First-principles data

DFT (r2SCAN) run on GdPd₃Te₄ [No. 223] finished: largest atomic moment = 7.03 μB, magnetisation = 0.00 T, size of the spin polarisation at Fermi level = 0.0 %, lead of parallel spins over the best other order = -4 meV per magnetic atom